{"formula": "α-cristobalite SiO2(101) with a single-silanol density of 4.9 nm⁻²", "case": "reaction O-InMe2* + MeNH2 → O-InMe(NHMe)* + CH4 (co-reactant's ligand exchange; following O-H* + InMe3 → O-InMe2* + CH4; the grafted In is bonded to one O and one OH of the surface), 1.63 nm² supercell", "xc": "transition-state theory on HSE06-D3(BJ)//r2SCAN+rVV10", "remark": "r2SCAN+rVV10 missed its lab check on barriers", "log10 of the rate constant (s⁻¹) for reaction from the adsorbed state at 100 °C": -3.4, "log10 of the rate constant (s⁻¹) for reaction from the adsorbed state at 200 °C": 0.0, "log10 of the rate constant (s⁻¹) for reaction from the adsorbed state at 300 °C": 2.1, "log10 of the rate constant (s⁻¹) for reaction from the adsorbed state at 400 °C": 3.7}
{"formula": "hydroxylated rutile SnO2(110) with 4.7 terminal and 4.7 bridging OH groups per nm²", "case": "reaction O-GaCl2* + H2O → O-GaCl(OH)* + HCl (co-reactant's ligand exchange; following O-H* + GaCl3 → O-GaCl2* + HCl; the grafted Ga is bonded to one O and one OH of the surface), 1.29 nm² surface cell", "xc": "transition-state theory on HSE06-D3(BJ)//r2SCAN+rVV10", "remark": "r2SCAN+rVV10 missed its lab check on barriers; sensitive to the slab's thickness; the products lie above the transition state", "log10 of the rate constant in s⁻¹ from the adsorbed state at 300 °C": 4.7, "log10 of the rate constant in s⁻¹ from the adsorbed state at 400 °C": 6.0}
{"formula": "Si(111), with one OH on each top Si atom", "case": "reaction O-H* + SiH3(NiPr2) → O-SiH3* + HNiPr2 (first ligand exchange), 1.15 nm² supercell", "xc": "transition-state theory on HSE06-D3(BJ)//r2SCAN+rVV10", "remark": "r2SCAN+rVV10 missed its lab check on barriers", "log10 of the rate constant (s⁻¹) for reaction from the adsorbed state at 100 °C": 6.1, "log10 of the rate constant (s⁻¹) for reaction from the adsorbed state at 200 °C": 7.3, "log10 of the rate constant (s⁻¹) for reaction from the adsorbed state at 300 °C": 8.1, "log10 of the rate constant (s⁻¹) for reaction from the adsorbed state at 400 °C": 8.7}
{"formula": "wurtzite-phase ZnO(10-10) carrying 3.0 terminal OH/nm², 3.0 bridging OH/nm² and 3.0 H2O/nm²", "case": "reaction O-H* + AlMe2(OiPr) → O-AlMe(OiPr)* + CH4 (first ligand exchange), 1.34 nm² surface cell", "xc": "transition-state theory on HSE06-D3(BJ)//r2SCAN+rVV10", "remark": "r2SCAN+rVV10 missed its lab check on barriers", "log10 of the rate constant in s⁻¹ from the adsorbed state at 100 °C": 1.7, "log10 of the rate constant in s⁻¹ from the adsorbed state at 200 °C": 4.0, "log10 of the rate constant in s⁻¹ from the adsorbed state at 300 °C": 5.5, "log10 of the rate constant in s⁻¹ from the adsorbed state at 400 °C": 6.6}
{"formula": "SH/H-terminated Ge(100)-(2×1), one SH and one H per dimer, with the SH groups all on one side of the row", "case": "etch step (*Ge)2(*GeH)Ge(SH) + H2O(g) + H2O(g) → (*Ge)2(*GeH)Ge(OH) + H2O(g) + H2S(g) (H2O replacing SH, with a second H2O as the proton's relay), initial-state site: d(Ge–S) = 2.26 Å, d(Ge–Ge) = 2.45, 2.46, 2.50 Å, cell area 1.28 nm²", "xc": "transition-state theory on rev-vdW-DF2//r2SCAN+rVV10", "remark": "r2SCAN+rVV10 missed its lab check on barriers; the products lie above the transition state", "log10 of the rate constant (s⁻¹) from the adsorbed state at 25 °C": -6.9, "log10 of the rate constant (s⁻¹) from the adsorbed state at 250 °C": 1.0, "log10 of the rate constant (s⁻¹) from the adsorbed state at 600 °C": 5.1}
{"formula": "NH2/NH-terminated β-Si3N4(0001) (6.0 and 6.0 nm⁻², respectively)", "case": "reaction N-Ta(NH2)(NMe2)3* + NH3 → N-Ta(NH2)2(NMe2)2* + HNMe2 (co-reactant's ligand exchange; following N-H* + Ta(NMe2)5 → N-Ta(NMe2)4* + HNMe2 and then N-Ta(NMe2)4* + NH3 → N-Ta(NH2)(NMe2)3* + HNMe2; the grafted Ta is bonded to one NH of the surface), 1.50 nm² supercell", "xc": "transition-state theory on rev-vdW-DF2//r2SCAN+rVV10", "remark": "r2SCAN+rVV10 missed its lab check on barriers", "log10 of the rate constant (s⁻¹) for reaction from the adsorbed state at 300 °C": 7.1, "log10 of the rate constant (s⁻¹) for reaction from the adsorbed state at 400 °C": 8.0}
{"formula": "InP(110) clean surface", "case": "reaction H2S → SH* + H* (dissociative adsorption), 1.47 nm² surface cell", "xc": "transition-state theory on RPBE//r2SCAN+rVV10", "remark": "r2SCAN+rVV10 missed its lab check on barriers", "log10 of the rate constant in s⁻¹ from the adsorbed state at 300 °C": 6.7, "log10 of the rate constant in s⁻¹ from the adsorbed state at 400 °C": 7.6}
{"formula": "unpassivated clean InN(10-10) surface", "case": "reaction GaCl3(g) → GaCl2* + Cl* (dissociative adsorption; GaCl2 goes to the In atom and Cl to the N atom) at two top atoms that face each other across a trough (bare In and bare N), 1.61 nm² surface cell", "xc": "transition-state theory on r2SCAN+rVV10", "remark": "this method missed its lab check on barriers; a carrier lies partly on the slab's underside", "log10 of the rate constant in s⁻¹ from the adsorbed state at 400 °C": -5.0, "log10 of the rate constant in s⁻¹ from the adsorbed state at 550 °C": -1.6, "log10 of the rate constant in s⁻¹ from the adsorbed state at 700 °C": 0.7}